Within rev-vdW-DF2, the surface step AlI2* + NiCl2* → AlClI2* + NiCl* on the aluminum-terminated (10-11) face of Ni2Al3 (remark: this method missed its lab check; close to its periodic image, so may depend on the cell's size; the barrier may be far too high, as the top wasn't joined to the reactant; no saddle, as the path falls straight to the products) is found to have an energy of the proposed path's top above the separately adsorbed reactants of 0.48 eV.
Within optB88-vdW//rev-vdW-DF2, the reaction ZrI* + H* → Zr* + HI* on Al-terminated D023-ZrAl3(110) (remark: the same calculation in rev-vdW-DF2 missed its lab check; no saddle was found on the path) is found to have an energy of the proposed path's top above the separately adsorbed reactants of 2.60 eV.
Within r²SCAN+rVV10//rev-vdW-DF2, N2H4* + F* -> NH2NH* + HF* on Hf/N-terminated HfN (100) (remark: the same calculation in rev-vdW-DF2 missed its lab check; freeing the products takes more than this barrier; a lower minimum lies just before the saddle; probably too high; no saddle, and the path may rise further; a reactant or product has no intact minimum) is found to have an energy of the proposed path's top above the separately adsorbed reactants of 1.51 eV.